CdAlSbTe (Pmn21) | a fit to the RPA's screening (on r2SCAN's bands) | range-separation parameter μ: 1.12 Å⁻¹
triclinic Fe13Si2 (P-1), (110) face | r2SCAN | electron work function: 4.3 eV
orthorhombic Sc4Sb3S (Cmmm), (010) face | r2SCAN | surface energy σ: 0.6 J/m^2
orthorhombic CaNb2O4 (Pbcm), temperature: 300 | Boltzmann equation in r2SCAN | κ_l,avg (300 K, phonon BTE, r2SCAN): 16.87 W m⁻¹ K⁻¹ | κ_lat along the lowest-conductivity axis (T = 300 K, r²SCAN): 4.96 W m⁻¹ K⁻¹ | ratio of κ_L in the most conductive direction to that in the least conductive at 300 K (Boltzmann transport, r²SCAN): 4.78 | average phonon broadening relative to mode frequency at 300 K from the BTE with the r2SCAN functional: 0.63 % | Wigner coherence term as a fraction of the total lattice thermal conductivity at 300 K (r2SCAN, Boltzmann transport): 2.25 %
monoclinic YScO2(O2) (Cm) | Boltzmann equation in r2SCAN | Wigner coherence term as a fraction of the total lattice thermal conductivity at 300 K (r2SCAN, Boltzmann transport): 1.82 % | ratio of κ_L in the most conductive direction to that in the least conductive at 300 K (Boltzmann transport, r²SCAN): 1.24 | 300 K lattice thermal conductivity (LTC) in the lowest-κ direction from r2SCAN Boltzmann transport calculations: 11.11 W m⁻¹ K⁻¹ | average phonon broadening relative to mode frequency at 300 K from the BTE with the r2SCAN functional: 1.57 % | r²SCAN-calculated mean κ_ph at 300 K: 12.3 W m⁻¹ K⁻¹
double perovskite LiLa2NbO6 | r2SCAN+U | r2SCAN+U phonon thermal conductivity in the a direction at 300 K from Boltzmann transport theory: 2.17 W m⁻¹ K⁻¹ | b-axis κ_L at 300 K from the phonon BTE with r2SCAN+U: 1.63 W m⁻¹ K⁻¹ | c-axis lattice thermal conductivity at 300 K from the Boltzmann transport equation with r2SCAN+U: 2.18 W m⁻¹ K⁻¹ | r2SCAN+U Boltzmann-transport lattice thermal conductivity κ_l along the highest-κ direction at 300 K: 2.27 W m⁻¹ K⁻¹ | phonon mean free path at 50% cumulative lattice thermal conductivity at 300 K (BTE, r2SCAN+U): 18.4 nm | κ_l,avg (300 K, isotopically pure, BTE, r²SCAN+U): 2.02 W m⁻¹ K⁻¹
chalcopyrite ZnGeSb2, wavelength: 633, thickness: 10 | PBEsol | solar absorptivity of a planar surface: 53 % | visible light transmission (VLT) at 10 nm film thickness: 27 % | width of the hyperbolic energy window: 0.00 eV | reflectivity difference ΔR between polarisations at λ = 633 nm: 0 points | redness minus yellowness (a* − b*): 1.2
InSbSe (Pm) | r2SCAN+rVV10 with the gap of HSE06, with independent particles | largest principal refractive index at 1550 nm: 3.04
half-Heusler TaFeSb | perturbation theory (r2SCAN) | electronic contribution to the dielectric constant as entered in AMSET: 19.4
LaNi2In2 (P4/nmm), (001) surface, no spin | r2SCAN | surface energy σ: 1.2 J/m^2
Ta4NiAl (P4/mcc), (101) surface, no spin | r2SCAN | electron work function: 4.3 eV
stannite Cu2CdSiTe4, temperature: 600, carriers: electrons, doping: 19 | r2SCAN | electron POP scattering rate at 600 K (undoped crystal): 31.0 per ps | deformation potential constant E_1 for electrons: 4.5 eV | electronic contribution to the dielectric constant as entered in AMSET: 10.8
tetragonal BeCdPb2As4 (I-42m), (213) face | r2SCAN+rVV10 | surface energy σ: 0.7 J/m^2
monoclinic Cu2SiSe3 (Cc), (021) face | r2SCAN+rVV10 (remark: may be polar) | surface energy σ: 0.6 J/m^2
tetragonal RbNaO (P4/nmm) | r2SCAN+rVV10 | E_f: -1.3 eV/atom
tetragonal MnCo3Ga4 (P4/mmm), (103) face | r2SCAN | electron work function: 4.5 eV